First-principles data

r²SCAN gives the (010) surface of Ru3CoNi2 (Cm) (6.5 Å film) (remark: doubtful: it includes the strain energy of another functional's geometry) a surface energy of 2.61 J/m². PBEsol gives VCr<sub>2</sub>CoRh<sub>4</sub> (I4/mmm, tetragonal) (remark: doubtful) a D<sub>calc</sub> of 10.35 g cm⁻³, an average nearest-neighbour interatomic distance of 2.593 Å, an a of 5.281 Å, a unit-cell parameter c of 7.197 Å, a mean bond length at the Rh site for 12-fold coordination of 2.609 Å and a mean bond length at the Co site for 12-fold coordination of 2.609 Å. HSE06 gives the point defect Cd<sub>Sb</sub> in BaAuSbSe<sub>3</sub> (P2<sub>1</sub>/m, monoclinic) (1 in 4) an electronic DOS in a window of about ±0.4 eV centered on the Fermi energy of 0.053 states/eV per atom. PET-MAD-S 1.6 (machine-learned potential) gives the point defect V<sub>Ti</sub><sup>0</sup> (next to 3 N) in Ti<sub>4</sub>BN<sub>2</sub> (Cmcm, orthorhombic) (42-atom cell, from the pure elements) a defect formation energy of 3.76 eV. r²SCAN predicts that ScTiSnN (P6<sub>3</sub>mc, hexagonal) has a heat of formation of -1.28 eV per atom. HSE06 gives Cd<sub>3</sub>S<sub>2</sub>Te (Fdd2, orthorhombic) a heat of formation of -0.70 eV per atom. r2SCAN+D3(BJ)-ATM+SOC gives BaRh<sub>2</sub>GeP (I4mm, tetragonal) a mean atomic volume of 20.6 Å³/atom. HSE06 predicts that the (110) surface of MgAgSn (F-43m) (13.7 Å film) has an electronic DOS in a window of about ±0.2 eV centered on the Fermi energy of 0.436 states/eV per atom. v2-sregTM gives a (001) film of MnAsSe (about 8 Å thick (on the ordered crystal's own axes)) (remark: doubtful) a workfunction of 4.84 eV. BEEF-vdW predicts that the point defect Li<sub>Cu</sub> in Ti<sub>2</sub>FePt<sub>2</sub>CuAl<sub>2</sub> (P-4m2, tetragonal) (1 in 4) (remark: doubtful: it includes the strain energy of another functional's geometry) has a substitutional energy of -0.29 eV. BLYP predicts that the point defect Lu<sub>Y</sub> in CrB-type yttrium monosilicide (Cmcm, orthorhombic) (1 in 16) has an electronic DOS in a window of about ±0.4 eV centered on the Fermi energy of 0.568 states/eV per atom. LDA predicts that the (1 0 0) surface of BeCd<sub>3</sub>S<sub>4</sub> (I-42m, tetragonal) (14.0 Å film) (remark: doubtful: it includes the strain energy of another functional's geometry) has a surface energy of 1.34 J/m². r²SCAN gives Cr substituting for Ge in orthorhombic CuGeO3 (Pmma) (1 in 6) (remark: not the ground state) a total spin magnetic moment of the cell of 8 μ_B and a maximum local spin moment of 1.654 μ_B. HSE06 gives the point defect Cs<sub>i</sub><sup>0</sup> in Cs<sub>2</sub>CuAuI<sub>6</sub> (I4/mmm, tetragonal) (30-atom cell, from the pure elements) (remark: doubtful: it includes the strain energy of another functional's geometry) a defect formation energy of -1.27 eV. HSE06 gives the point defect V<sub>Ag</sub><sup>0</sup> in NaAg<sub>3</sub>HfS<sub>4</sub> (P-43m, cubic) (36-atom cell, from the pure elements) (remark: doubtful: it includes the strain energy of another functional's geometry) a defect formation energy of 1.76 eV. r²SCAN gives V<sub>7</sub>Ge (I4/mmm, tetragonal) an electronic DOS in a window of about ±0.4 eV centered on the Fermi energy of 1.165 states/eV per atom.